Calculated properties

With r2SCAN+U, we obtain for Ta2Ti24O53 (C2, monoclinic) a density of 4.35 g/cm³ and an energy above competing phases of 25 meV/atom.